First-principles data

rev-vdW-DF2 run on Al2B4N5P (space group P1), S substituting for N (site 2 of 3), 1 in 15 finished: net spin magnetisation per cell = 0.999 μ_B, maximum local spin moment = 0.117 μ_B
HSE06 run on Pb₇S₂Te₅ (space group P1̄, No. 2), point defect Al_Pb (next to 6 Te), site fraction 1/14 finished: computed maximum gap around the Fermi energy = 0.842 eV, computed occupied-unoccupied gap = 0.000 eV
HSE06 run on EuHBr (space group P4/nmm), (100) surface, 4.1 Å film finished: maximum local spin moment = 6.724 μ_B
r2SCAN run on AgCaGe₂ (space group Pnma, No. 62), (110) facet, 9.2-Å-thick slab finished: average nearest-neighbor distance = 2.632 Å, film thickness (nucleus to nucleus) = 9.333 Å, min. internuclear distance = 2.388 Å
LDA run on indium bismuthide (space group Pmmn, No. 59), (010) facet, 14.1-Å-thick slab (remark: doubtful) finished: electronic density of states near the Fermi level (within about 0.2 eV) = 0.540 states/eV per atom
PET-OMat-S+D3(BJ) (machine-learned potential) run on MgTiF6 (space group Fm-3m), Ca substituting for Mg, 1 in 8 finished: ΔE_sub = -1.38 eV
r2SCAN+D3(BJ) run on Zn₂Hg₂SeTe₃ (space group P3m1, No. 156), (112̄0) facet, 4.4-Å-thick slab (remark: doubtful: it includes the strain energy of another functional's geometry) finished: E_surf = 0.26 J/m²
r2SCAN+D3(BJ)+SOC run on PtRh₄Ta₅ (space group P4/mmm, No. 123), (110) facet, 4.0-Å-thick slab (remark: doubtful: it includes the strain energy of another functional's geometry) finished: E_surf = 3.07 J/m²
PBEsol run on Sc₂N (space group R3̄m, No. 166), (112̄0) facet, 8.0-Å-thick slab finished: electronic density of states near the Fermi level (within about 0.2 eV) = 1.005 states/eV per atom
rVV10 run on SiTeI (space group C2/m, No. 12) finished: computed maximum gap around the Fermi energy = 0.680 eV, computed occupied-unoccupied gap = 0.680 eV
PET-MAD-S 1.6 (machine-learned potential) run on Cd3Hg4STe6 (space group Cm) finished: mean atomic volume = 33.8 Å^3/atom
LDA run on Al₃Ga₃N₄P₂ (space group P3m1, No. 156), point defect As_N (site 3 of 4), site fraction 1/12 finished: electronic density of states near the Fermi level (within about 0.4 eV) = 0.045 states/eV per atom
r2SCAN run on In₂FeTi₆ (space group P6̄2m, No. 189), point defect Fe_In⁰, 27-atom supercell finished: electronic density of states near the Fermi level (within about 0.4 eV) = 1.147 states/eV per atom
r2SCAN run on SnGa₄In₃Ba₂ (space group P4̄m2, No. 115), point defect V_Ga⁰ (site 3 of 3), 30-atom cell, chemical potentials of the pure elements finished: formation enthalpy = 0.77 eV
r2SCAN+SOC run on iridium (space group P6₃/mmc, No. 194), (0001) facet, 11.1-Å-thick slab finished: electronic density of states near the Fermi level (within about 0.2 eV) = 1.187 states/eV per atom
r2SCAN run on Pd₉TaMg₂ (space group P4/mmm, No. 123), point defect V_Pd⁰ (site 3 of 4), 24-atom supercell finished: average outward movement of the atoms coordinating the defect site = -0.015 Å, greatest distance moved by any host atom = 0.029 Å
optB88-vdW run on hafnium disulfide (space group R3̄m, No. 166), 2D slab, 2 layers thick finished: energy of cleavage = 0.44 J/m²
PBEsol run on InSrP (space group P4/nmm, No. 129), (100) facet, 6.4-Å-thick slab finished: electronic density of states near the Fermi level (within about 0.2 eV) = 0.411 states/eV per atom
r2SCAN+SOC run on Al₄PtCa (space group Cmcm, No. 63), (110) facet, 12.1-Å-thick slab finished: E_surf = 1.31 J/m²
r2SCAN run on ZnRh₂Y₃Mg₃ (space group P6̄2m, No. 189), (101̄0) facet, 6.4-Å-thick slab (remark: doubtful) finished: electronic density of states near the Fermi level (within about 0.2 eV) = 0.712 states/eV per atom
PBEsol run on AlCuPtRu (space group Pmmm, No. 47) finished: electronic density of states near the Fermi level (within about 0.4 eV) = 0.730 states/eV per atom
HLE17 run on ordered PtS₁.₅Se₀.₅, 2D slab finished: ionization energy = 7.57 eV
PBEsol run on GaAl₃Mg₂Te₈ (space group C2, No. 5) finished: electron effective mass m* = 0.38 m_e
PBEsol run on TaAgSrS₄ (space group P2₁/m, No. 11), (100) facet, 11.8-Å-thick slab finished: conduction band minimum below the vacuum level = 4.10 eV